[the Boltzmann equation for a metal (r2SCAN, scaled by Ziman's formula, with PBEsol's spin-orbit correction)] HfAu3 [Pmmn]: phonon-limited resistivity at 77 K by Ziman's formula in r2SCAN, with any correction for spin-orbit coupling = 5.34 μΩ cm
[r²SCAN] Sr₃(BO₃)₂ [R3̄c, rhombohedral]: lattice thermal conductivity along a at 300 K by the Boltzmann equation in r2SCAN = 1.41 W/(m K), lattice thermal conductivity along b at 300 K by the Boltzmann equation in r2SCAN = 1.41 W/(m K), lattice thermal conductivity along c at 300 K by the Boltzmann equation in r2SCAN = 1.25 W/(m K), free path beyond which half of the heat is carried at 300 K by the Boltzmann equation in r2SCAN = 2.0 nm, mean lattice thermal conductivity with one isotope of each element at 300 K by the Boltzmann equation in r2SCAN = 1.46 W/(m K), share of the heat-carrying phonons' scattering that is by four-phonon collisions at 300 K by the Boltzmann equation in r2SCAN = 25.0 %
[r²SCAN] Cd₂SnGeP₄ [I4̄, tetragonal]: lattice thermal conductivity in its best direction at 300 K by the Boltzmann equation in r2SCAN = 13.96 W/(m K)
[r2SCAN, from the elastic constants] Al₅Sb₃Te₃ [Pmm2, orthorhombic]: longitudinal sound speed of a polycrystal = 4.02 km/s, shear sound speed of a polycrystal = 2.30 km/s, Debye temperature from the elastic constants = 239 K